Calculated properties

[HSEsol] Sc₂CuLiO₂Se₂ (P4̄m2): volume = 14 Å³ per atom
[r²SCAN] ordered KGeTa₀.₅Nb₀.₅O₅ (Pc): volume = 16 Å³ per atom
[r²SCAN] Mo₂FeSrBa₂O₉ (P4mm): volume = 13 Å³ per atom
[r²SCAN] GaV₃B₈ (P6̄m2): volume = 9 Å³ per atom